First-principles data

NbNOF6 in P42cm was studied in r2SCAN+rVV10, where its heat of formation equals -2.5 eV atom⁻¹.
Ca2FeOsO6 in P21 was studied in r2SCAN+U, where its heat of formation equals -2.3 eV atom⁻¹.
Sr4Bi3Te in Im-3m was studied in r2SCAN+rVV10, where its heat of formation equals -1.1 eV atom⁻¹.
KVMoO6 in Cc was studied in r²SCAN, where its heat of formation equals -2.3 eV atom⁻¹.
Be2Ga2SnO7 in Cmc21 was studied in HSE06, where its heat of formation equals -2.1 eV atom⁻¹.
fluorite-type copper dialuminide was studied in r²SCAN, where its heat of formation equals -0.2 eV atom⁻¹. As measured, CuAl2 (I4/mcm) has a formation enthalpy of -9.75 kcal/mol, or -0.141 eV/atom (298 K).
Mg2AgIn in P4/mmm was studied in r²SCAN, where its heat of formation equals -0.2 eV atom⁻¹.
La2YTe3 in P-62m was studied in r²SCAN, where its heat of formation equals -1.7 eV atom⁻¹.
Within r2SCAN+rVV10, HgWS2 in P-6m2 is found to have a heat of formation of -0.7 eV atom⁻¹.
Y2TaIr2PtSb3 in I-4m2 was studied in r²SCAN, where its heat of formation equals -1.0 eV atom⁻¹.
Within r²SCAN, Cs11BaYZr5As12 in P1 is found to have a heat of formation of -0.9 eV atom⁻¹.
Within r2SCAN+rVV10, (BF3)(PF3) in P1 is found to have a heat of formation of -2.8 eV atom⁻¹.
CsBa2Pd2Si15 in F-43m was studied in r²SCAN, where its heat of formation equals -0.2 eV atom⁻¹.
Ca2O in Fm-3m was studied in r²SCAN, where its heat of formation equals -1.4 eV atom⁻¹.
Within r2SCAN+rVV10, Li3SrNiBi5 in P4/nmm is found to have a heat of formation of -0.3 eV atom⁻¹.
Within r2SCAN+rVV10, MgBe4Te4S in P3m1 is found to have a heat of formation of -0.7 eV atom⁻¹.